First-principles data

Sc₄Ni₂RhZn in R3̄m, #166; r²SCAN; real part of the dielectric function at 633 nm: -1.2; imaginary relative permittivity (2nk) at 633 nm: 8.6
Ra3EuTa2O9 in P-3m1; r²SCAN; Eu atomic magnetic moment μ(Eu): 6.52 Bohr magnetons; Ta atomic magnetic moment μ(Ta): 0.04 Bohr magnetons